trigonal Te₃S (P3₁21), temperature: 300, bands: hse06, carriers: electrons, doping: 19 / phonons at Γ and the response to a field (r²SCAN+rVV10) / εs (AMSET input): 23.7 / effective phonon energy for polar optical scattering: 13 meV
trigonal ScMg₂AsSe₂ (P3m1) / r²SCAN+rVV10 / formation energy per atom: -1.45 eV atom⁻¹
rhombohedral Nb₂B₂C (R-3m), spin-orbit: if heavy / linear response in r²SCAN / λep: 0.79
tetragonal Sc₂SbTe (P4/mmm) / r²SCAN+rVV10 / V/N: 25.1 Å3/atom
rhombohedral gold(III) oxide chloride (R-3) / DFT (r2SCAN) / G: 19 GPa / elastic modulus: 51 GPa
trigonal KNa₃Li₄O₈ (P-3m1) / DFT (r2SCAN) / net magnetic moment μ: 0.00 μ_B/atom
tetragonal K₂SiN₂ (I-42d) / DFT (r2SCAN) / theoretical lowest direct bandgap: 0.08 eV
MgPtO3 (C2/m) / DFT (r2SCAN) / formation energy per atom: -1.49 eV atom⁻¹
orthorhombic VBaO₃ (C222₁) / r²SCAN+U / maximum local moment m_max: 0.81 Bohr magnetons / magnetic polarization J: 0.18 T / lowest energy among non-FM spin configurations, referenced to FM: 7 meV per magnetic atom
monoclinic Ge₃SiS₈ (C2), carriers: holes / hybrid DFT (HSE06) / minimum effective mass of holes over all directions at the HSE06 level: 0.74 mₑ / assured HSE06 hole DOS effective mass: 1.73 mₑ / p-type Fermi surface complexity factor calculated with the HSE06 hybrid functional: 1.9 / assured HSE06 complexity factor for holes: 1.9 / minimum same-k energy spacing between the topmost valence band and the next near the valence band maximum in HSE06: 0.10 eV
orthorhombic MoCrNi₂O₈ (Amm2) / Meep, on r²SCAN with the gap of HSE06 / extinction ratio of the wire-grid polariser at a wavelength of 193 nm: 47.7 dB / transmittance of the wire-grid polariser at a wavelength of 193 nm: 27 %
trigonal GaZn₃O₃N (P3m1), (11-20) face / DFT (r2SCAN) / surface energy per unit area: 1.38 J m-2
orthorhombic ScTe₃ (Cmcm) / r²SCAN+rVV10, from the Fermi surface / mean plasma frequency: 6.10 eV
trigonal Hf₃C₂O (P-3m1), spin-orbit: if heavy / the Boltzmann equation for a metal (on r²SCAN's electron-phonon coupling, with PBEsol's spin-orbit correction) / intrinsic (phonon-limited) resistivity ρ at 300 K: 21.44 μΩ·cm / electrical resistivity due to phonon scattering at 300 K in the direction of highest conductivity (r²SCAN plus any spin-orbit coupling correction): 15.60 μΩ·cm / resistivity along the most resistive direction divided by that along the least resistive (r²SCAN, any spin-orbit correction included): 5.46 / r2SCAN electron mean free path at 300 K, including any spin-orbit correction: 8.8 nm / electron Drude lifetime τD at T = 300 K from r2SCAN, with spin–orbit correction if any: 9.5 fs / electrical resistivity of a square nanowire 8 nm wide at 300 K (r2SCAN, with any SOC correction): 28.3 μΩ·cm
Ra2TiSnO6 (Fm-3m), (221) surface / DFT (r2SCAN) / surface energy per unit area: 1.46 J m-2
tetragonal Co₂Mn (I4/mmm) / DFT (r2SCAN) / V/N: 11.8 Å3/atom